{"formula": "PtPdLa4Si6", "sg": "C2", "xc": "DFT-HSE06", "longitudinal speed of sound in a polycrystal [km/s]": 5.212, "transverse speed of sound in a polycrystal [km/s]": 2.977, "elastic Debye temperature [K]": 353.6}
{"formula": "IrCsSe2", "sg": "P-3m1", "xc": "RPA@r2SCAN", "energy of formation [eV/atom]": -0.72}